First-principles data

## cubic NiAl(111) on top of monoclinic Zn₃Mo₂O₉(001)
r2SCAN+rVV10 results
remark: this method failed a lab check: work of separation
work of separation: 2.07 J/m²

## bilayer with WTeSe on top of MoTeS
r2SCAN+rVV10 with HSE06 band edges results
electron barrier from the lower sheet into the upper: 0.773 eV

## I4/mmm In(101) on P63/mmc Tm(10-10)
r2SCAN+rVV10 results
work of separation: 2.30 J/m²
shortest distance across: 3.07 Å
contact potential: 0.387 eV

## fcc Rh(100)/M'-GdTaO₄(001) stack
r2SCAN+rVV10 with HSE06 band edges results
remark: this method failed a lab check: a barrier's change between two metals on one substrate; 4f levels left out
electron barrier: 1.75 eV
hole barrier: 3.85 eV

## orthorhombic NaAlF₄(010) on top of cubic PbSe(110)
r2SCAN+rVV10 results
work of separation: 0.319 J/m²
shortest distance across: 2.86 Å
interface dipole: -0.854 eV

## tetragonal Nb₄O₅(100)/zinc-blende BeTe(110) stack
r2SCAN+rVV10 with HSE06 band edges results
remark: this method failed a lab check: a barrier's change between two metals on one substrate
electron barrier: 1.52 eV
hole barrier: 0.862 eV

## Ga(010) bonded to La₂SiO₅(100)
r2SCAN+rVV10 with HSE06 band edges results
electron barrier: 2.34 eV

## I4/mmm Rb2HgO2(001) on P-43n Ag3PO4(100)
r2SCAN+rVV10 with HSE06 band edges results
valence offset (film less substrate): 0.463 eV
conduction offset (film less substrate): 2.09 eV

## hexagonal TiSe(101̄0) on top of fcc Ac(110)
r2SCAN+rVV10 results
work of separation: 1.28 J/m²
shortest distance across: 3.01 Å
contact potential: 1.14 eV

## tetragonal SrWO₄(001) on top of γ-Bi₂MoO₆(100)
r2SCAN+rVV10 results
work of separation: 1.20 J/m²
shortest distance across: 2.43 Å
interface dipole: -0.524 eV

## monoclinic Sb₂AsS₂(201̄)/tetragonal TlInSe₂(211)
r2SCAN+rVV10 with HSE06 band edges results
valence offset (film less substrate): 0.231 eV
conduction offset (film less substrate): -0.111 eV

## Fm-3m CsF(100) on Pm-3m SrTiO3(100)
r2SCAN+rVV10 with HSE06 band edges results
valence offset (film less substrate): -1.85 eV
conduction offset (film less substrate): 2.16 eV

## P63/mmc NbSe2(0001) on Cmcm CrB(010)
r2SCAN+rVV10 results
work of separation: 2.42 J/m²
shortest distance across: 2.37 Å
contact potential: 1.47 eV

## lithium (Li) (No. 229)
DFT-r2SCAN results
work of adhesion to sapphire(0001) by r2SCAN: 2.09 J/m²

## hexagonal Sr(0001) on top of hexagonal MoSe₂(0001)
r2SCAN+rVV10 results
remark: this method failed a lab check: work of separation
work of separation: 0.972 J/m²

## fcc Al(111)/cubic Mg₂Ge(110) stack, lattice match 4
r2SCAN+rVV10 with HSE06 band edges results
remark: this method failed a lab check: a barrier's change between two metals on one substrate
electron barrier: -0.0186 eV
hole barrier: 0.440 eV